Computed values

## Ge<sub>3</sub>Si in P3m1, No. 156, (0001) biaxial strain, ε = +1.5%
PET-OMat-S (machine-learned potential) results
lowest optical phonon at the zone centre (negative if imaginary): 52.96 cm⁻¹

## Mn<sub>2</sub>CuZn in P4/mmm, No. 123
PBEsol results
volume: 12.6 Å³/atom